Calculated properties

formula & space group & system & functional & remark & result \\
\hline
TiZrTaSe6 & R3 & sheet, 1 layer & r2SCAN+rVV10 & doubtful & electronic DOS in a window of about ±0.2 eV centered on the Fermi energy 0.450 states/eV per atom \\
H6Cd2SeSBr6 & P1 & - & HSE06+D3(BJ) & - & theoretical electronic band gap 3.7 eV \\
Ba6ZrO8 & Fm-3m & - & r2SCAN & - & bulk modulus K 80 GPa \\
BeZnTeS & Cm & - & evGW0@r2SCAN & - & theoretical electronic band gap 2.7 eV \\